| formula | space group | case | method | crystallographic density Dx [g/cc] | mean distance to the closest neighbouring atom [angstrom] | unit-cell edge length a [angstrom] | b-axis length [angstrom] | unit-cell edge length c [angstrom] | conventional unit cell angle β [°] |
|---|---|---|---|---|---|---|---|---|---|
| Nb3AsP2 | Cm | Cm order with 50% unlike pairs | GGA-PBEsol | 7.161 | 2.532 | 11.88 | 3.356 | 10.08 | 106.4 |